Computed values

| formula | space group | system | method | remark | result |
|---|---|---|---|---|---|
| Σ83 (119)[1-10] symmetric tilt grain boundary in diamond-cubic Si | - | - | HSE | not checked against measurements; a lower structure may exist; may depend on the cell's size | grain boundary energy 0.591 J/m2 |
| α-cristobalite SiO2(101) with 4.9 single silanols per nm² | - | reaction O-SiH2I* + O3 → O-SiHI(OOOH)* (oxidant's insertion; following O-H* + SiH2I2 → O-SiH2I* + HI; the grafted Si is bonded to one O of the surface), 1.63 nm² cell | transition-state theory on RPBE//r²SCAN+rVV10 | not checked against measurements; one determinant describes ozone poorly | log₁₀ of the rate of crossing the barrier from the gas, per free site, in s⁻¹, at p = 1 Torr and T = 100 °C -2.0; log₁₀ of the rate of crossing the barrier from the gas, per free site, in s⁻¹, at p = 1 Torr and T = 200 °C -1.1; log₁₀ of the rate of crossing the barrier from the gas, per free site, in s⁻¹, at p = 1 Torr and T = 300 °C -0.5; log₁₀ of the rate of crossing the barrier from the gas, per free site, in s⁻¹, at p = 1 Torr and T = 400 °C 0.0 |
| Au (single atom) / free-standing 1L h-BN with one V_B | - | initial adsorption site, periodic layer of 71 atoms per supercell | r²SCAN+rVV10 | - | E_HOMO vs. vacuum level on the side with the atom -5.37 eV; ε_LUMO relative to E_vac on the atom's side -3.89 eV |
| hexagonal BN | - | B-site Mg (MgB) | r²SCAN+rVV10 | - | d_min(Mg–N), q = 0 1.90 angstrom; off-center distance of the Mg dopant, charge state 0 1.22 angstrom |
| anatase cell of 8 TiO₂ units with 5 of its titanium atoms replaced by tin | - | one SQS supercell relaxed to zero stress, P2 symmetry, parent anatase axes, a ≤ b, clamped single-domain response at 0 K | r²SCAN+rVV10 with PBEsol's Born charges and ε∞ | this method missed its lab check | large-signal permittivity along b over ±1 MV/cm 16.0; b-axis induced polarization at E = 1 MV/cm (stiffer bias polarity) 1.32 μC/cm²; energy stored per unit volume in a 1 MV/cm field along the stiffer of the ±b directions 0.66 J/cm³; P_ind along b at 1 MV/cm (softer field polarity) 1.33 μC/cm²; energy storage density at 1 MV/cm along b, in the softer direction 0.67 J/cm³ |
| the reaction AlH3(N(CH3)3)* → AlH2(N(CH3)3)* + H* on Ir(111) precovered with 11.6 F per nm² | - | 1.03 nm² cell | harmonic transition-state theory on optB88-vdW//rev-vdW-DF2 | the same calculation in rev-vdW-DF2 missed its lab check on clean surfaces' barriers; the saddle has no imaginary mode on a rigid slab; may be too fast, as any rise to the separated fragments isn't counted | log10 of the reactive sticking coefficient at 300 °C, neglecting site blocking by the layer 0.0 |
| the Σ11 (113)[1-10] symmetric tilt grain boundary in rock-salt TaC | - | - | RPBE | not checked against measurements | grain boundary energy 1.752 J/m2 |
| amorphous phase of In-Ga-Zn-O with 3:1:2 cation stoichiometry | - | Zn atom (neighbours O at 1.90, 1.99 and 2.09 Å; H at 1.65 Å; nearest metal Zn at 2.77 Å; 1.65 Å from the defect) at an O vacancy holding one H (charge +1; as H on metal; the missing O was bonded to 1 In, 1 Ga and 2 Zn; nearest metals Zn at 2.0 Å, Zn at 2.0 Å, In at 2.5 Å, Ga at 2.9 Å and Ga at 3.2 Å) | r²SCAN ΔSCF | not checked against measurements; a learned potential made the glass; without the cell's charged background, about 0.2 eV higher per unit of positive charge | Zn 2p core-level binding energy shift relative to the Zn average in the defect-free film 0.22 eV |
| LiPt | P6̄m2, hexagonal | - | HSE | not checked against measurements | Fermi surface area (both spin channels included) 31.8 Å⁻²; average Fermi velocity 11.4 ×10⁵ m/s; density of states at the Fermi level 0.246 states/(eV atom) |
| Σ19 (331)[1-10] symmetric tilt grain boundary in bcc W | - | - | PBEsol + Landauer transport | the same calculation in r2SCAN missed its lab check | RA 1.37 fΩ m²; average electron reflection coefficient 55.3 %; Landauer conductance per unit area 0.4045 ×10¹⁵ S/m² |
| BaTiO₃ crystallized in a perovskite lattice | - | coherently strained (001) film, biaxial ε∥ = 0%, R3m symmetry | GGA-PBEsol | not checked against measurements | strain energy E_strain relative to the zero-stress cell 0.2 meV per formula unit; average biaxial stress (+ tensile, − compressive) 0.0 GPa |
| gas-phase reaction Al(iPr-amd)(CH3)2 → Al(CH3CH(CH2)NC(CH3)NCH(CH3)CH3)(CH3) + CH4 | - | iPr-amd: N,N'-diisopropylacetamidinate | r²SCAN-D4//PBE0-D3(BJ) | the same calculation in ωB97M-V missed its lab check on main-group barriers | activation enthalpy at 298 K (one step) 263.1 kJ mol⁻¹ |
| scandium- and fluorine-doped tetragonal HfO₂ (space group P42/nmc) with Sc on 12.5% of the cation sites and F on 6.25% of the anion sites | - | fully relaxed, single Hf₂₈Sc₄O₆₀F₄ SQS | r²SCAN | not checked against measurements; the tetragonal cell is distorted, and is tetragonal only on average | minimum pseudocubic lattice parameter 5.062 angstrom; intermediate axis length of the pseudocubic unit cell 5.092 angstrom; longest pseudocubic lattice parameter 5.199 angstrom |
| underdense amorphous InGaZnO₄ of density 5.53 g/cm³ | - | Ga atom (bonded to 4 O at 1.81 to 1.90 Å), defect-free, melt-quenched sample 6 | r²SCAN with semicore states | such values missed their lab check; a learned potential made the glass; the sign means little, as η is near 1 | C_Q (e²qQ/h) of ⁷¹Ga 22.2 MHz |
| F incorporated interstitially just under the mixed Ni–Si termination of NiSi(111) | - | axes b < a < c, the most weakly bound atom of an adsorbed layer of 5.2 F atoms/nm² (4 per cell), with the others left on the surface, most stable site 2.15 to 4.3 Å deep | RPBE on rescaled rev-vdW-DF2 geometries | the same calculation in rev-vdW-DF2 missed its lab check on pure metals | E_rel with respect to F_ads 3.68 eV |
| amorphous HfO₂ with 6.7 OH groups/nm² | - | surface Hf atom (bonded to 6 O, and to Cl of the adsorbate; 1.3 Å below the adsorbate-free surface's top heavy atom) beside reacted Si(nPr)Cl3 (split into C3H7Cl2Si (on O) and Cl (on Hf)), surface coverage 0.84 nm⁻² | HSE06 ΔSCF on r²SCAN+rVV10 geometries | its lab check passed, but had no case like this; one small patch, and a learned potential made the glass; other products may be lower; less sure for a transition metal in a compound | Hf 4f7/2 relative binding energy (substrate line set to zero) 0.99 eV |